Simulation summary

rhombohedral Ca2Pd3Si (space group #166), neutral Ca-on-Pd antisite defect, 24-atom supercell, elemental reference states by r²SCAN+SOC (remark: doubtful: it includes the strain energy of another functional's geometry) => formation enthalpy 2.6 eV
tetragonal CrTi3C2N2 (space group #99), neutral Cr-site vacancy, 32-atom supercell by PBEsol => electronic density of states near the Fermi level (within about 0.4 eV) 0.324 states/eV per atom, spin polarisation near the Fermi level 6.86 %, net spin magnetization integrated over the cell 2.3 μB, largest atomic spin magnetic moment 1.735 μB
tetragonal CuInSiTe4 (space group #82), substitutional Se on the Te site, site fraction 1/20 by LDA => computed largest E_g near the Fermi energy 0.945 eV, computed energy gap between occupied and unoccupied states 0.945 eV
Mg4Pd5Cu (space group P4/mmm) by HSE12 => electronic density of states near the Fermi level (within about 0.2 eV) 0.213 states/eV per atom
Hf4FeGa (space group P4/mcc), (110) surface, 9.0 Å film by PBEsol => surface energy γ 1.8 J/m^2
Cu2Ni3Ge2 (space group R-3m), neutral H interstitial, 28-atom cell, from the pure elements by PBEsol => formation enthalpy 0.3 eV
rhombohedral La2Pd6Al (space group #166), (10-11) surface plane, d_slab = 9.6 Å by r2SCAN => work function φ 3.7 eV
hexagonal perovskite rubidium cobalt trichloride, (11-20) surface plane, d_slab = 6.9 Å by r²SCAN+rVV10 (remark: doubtful: the run may have ended in a false, metastable or unconverged electronic or spin state) => VBM depth below vacuum 5.7 eV
monoclinic Tl2ZrBr6 (space group #12), (001) surface plane, d_slab = 12.2 Å by LDA => VBM depth below vacuum 6.6 eV
monoclinic CsRb2LaF6 (space group #12), (010) surface plane, d_slab = 7.0 Å by r2SCAN => EA 0.8 eV
orthorhombic Sr2LaF8 (space group #71), (001) surface plane, d_slab = 18.2 Å by vdW-DF3-opt2 (remark: doubtful: it includes the strain energy of another functional's geometry) => surface energy γ 0.8 J/m^2
hexagonal ZrWMo2S8 (space group #187), substitutional Cr on the Mo site, site fraction 1/6 by r²SCAN+rVV10 => substitutional energy 1.3 eV
monoclinic Bi2Sb4S3Te6 (space group #8), two-dimensional (2D) nanosheet, layer count 2 by HSE06+D3 => cleavage energy E_cl 0.2 J/m^2
orthorhombic ScWO4 (space group #65) by r2SCAN => ΔE_f -2.8 eV per atom
monoclinic Sr3CaAl8 (space group #8), neutral Al-site vacancy (site 2 of 4), 36-atom supercell by PBEsol => electronic density of states near the Fermi level (within about 0.4 eV) 0.509 states/eV per atom
monoclinic Mg3Nb2O8 (space group #12), substitutional Cl on the O site (next to 1 Nb), site fraction 1/16 by vdW-DF-cx => net spin magnetization integrated over the cell 0.998 μB, largest atomic spin magnetic moment 0.351 μB
trigonal lithium metaniobate, substitutional Ga on the Li site, site fraction 1/8 by r2SCAN => a-axis lattice constant 5.143 Å, c-axis length 13.94 Å, mean dopant–neighbour distance over the 6 closest atoms 2.015 Å, relative change in mean atomic volume 0.621 %
cubic zinc fluorotitanate (ZnTiF6) (space group #225), neutral Ti interstitial, 32-atom supercell by PBEsol+SOC => net spin magnetization integrated over the cell 3.998 μB, largest atomic spin magnetic moment 1.628 μB, max. abs. orbital moment on a single atom 0.098 μB
tetragonal Na2Fe2OSe2 (space group #139), neutral Se-site vacancy, 35-atom supercell by HSE06 => net spin magnetization integrated over the cell 38 μB, largest atomic spin magnetic moment 3.489 μB
TiAl (space group P3m1), neutral Al-on-Ti antisite (site 5 of 5), 40-atom cell, Al-rich by MS-B86bl (remark: doubtful: it includes the strain energy of another functional's geometry) => formation enthalpy 0.0 eV
triclinic CuAgCdGeSe2Te2 (space group #1) by HSE06 => a-axis lattice constant 6.082 Å, unit cell dimension b 6.099 Å, c-axis length 7.325 Å, mass per unit volume 5.784 g/cm³, average nearest-neighbour interatomic distance 2.521 Å, average distance from Ag to its 4 nearest neighbors 2.708 Å
trigonal TaNb2VC2 (space group #156), (11-20) surface plane, d_slab = 9.2 Å by mBEEF (remark: doubtful: it includes the strain energy of another functional's geometry) => surface energy γ 3.1 J/m^2
tetragonal Zr3Te2 (space group #139), substitutional I on the Te site, site fraction 1/10 by r²SCAN+D3(BJ) => a-axis lattice constant 3.745 Å, c-axis length 18.17 Å, mean dopant–neighbour distance over the 5 closest atoms 3.003 Å, relative change in mean atomic volume 0.413 %
Cr4Fe5 (space group I4/mmm), (100) surface, 8.3 Å film by r2SCAN (remark: doubtful) => work function φ 3.9 eV